Q: What does optB88-vdW give for the Sc₃Se(110) surface (I4̄, No. 82) (thickness t = 7.8 Å)?
A: The density of states within about 0.2 eV of the Fermi energy is 1.295 states/eV per atom.

Task: estimate the AM05 result for a Cu substitutional on Ni (11-fold site) in As₄CaNi₆ (P6̄m2, No. 187) (1 of 18 replaced).
Answer: density of states within about 0.4 eV of the Fermi energy 0.603 states/eV per atom

Task: estimate the r2SCAN result for an Al substitutional on Au in AuNiTe₄ (P2/m, No. 10) (1 of 4 replaced).
Answer: density of states within about 0.4 eV of the Fermi energy 0.492 states/eV per atom

Q: What does vdW-DF-cx give for the CaMgSb₂(100) surface (Pmmn, No. 59) (thickness t = 4.4 Å) (remark: doubtful: it includes the strain energy of another functional's geometry)?
A: The surface formation energy is 0.68 J/m2.

Q: What does r2SCAN give for Zr6VSb2 (P-62m)?
A: The C33 is 142.1 GPa, the C44 is 73.95 GPa, the ν (Hill average) is 0.342, the polycrystalline longitudinal elastic wave velocity vl is 4.800 km s⁻¹, the S-wave velocity of the polycrystalline material is 2.352 km s⁻¹ and the Debye temperature derived from elastic moduli is 281.3 K.

Task: estimate the PBEsol result for a Sn substitutional on Bi in BiCaCu (P6₃mc, No. 186) (1 of 8 replaced).
Answer: substitutional energy -0.06 eV

Q: What does PBEsol give for Fr2MgF4 (I4/mmm)?
A: The bulk modulus K is 31 GPa.

Task: estimate the WC result for a Ta substitutional on W in Rh₃W (P6₃/mmc, No. 194) (1 of 6 replaced) (remark: doubtful: it includes the strain energy of another functional's geometry).
Answer: substitutional energy -1.31 eV